Simulation summary

formula, symmetry, case, functional, remark, result
CuAl₂AsSe₂, #22, -, rSCAN, -, harmonic mean of the directional hole effective masses 0.440 m_0
Cd₅OS₄, #119, -, DFT-LDA, -, harmonic mean of the directional hole effective masses 0.177 m_0
Mg2SiO4, Fd-3m, -, r²SCAN, doubtful, harmonic mean of the directional hole effective masses 2.796 m_0
BaCaZnP₂, #36, -, GGA-PBEsol, -, harmonic mean of the directional hole effective masses 0.563 m_0; G_H 33.39 GPa; modulus of elasticity (Hill average) 82.84 GPa; isotropic Poisson ratio (VRH) 0.240; polycrystalline longitudinal sound velocity 4.810 km/s
Ba₄N₂HBr, #166, -, TM, -, harmonic mean of the directional hole effective masses 1.566 m_0
Be₆Mn₈Si₆O₂₄SeS, #195, -, HISS, not the ground state; doubtful, harmonic mean of the directional hole effective masses 6.189 m_0
PbMn₂Br₆, #12, "isolated sheet, number of layers: 2", r2SCAN+rVV10, doubtful, harmonic mean of the directional hole effective masses 0.854 m_0
As₄O₂Se₃S, #8, -, rev-vdW-DF2, -, harmonic mean of the directional hole effective masses 0.654 m_0